First-principles data

Q: What does LDA give for Nb₂Ru₃Ti₂W (P4mm) (P4mm atomic arrangement with 33% mixed pairs) (remark: doubtful: it includes the strain energy of another functional's geometry)?
A: The ΔE relative to the P4mm ordered structure (17% unlike pairs) is -11.76 meV/atom.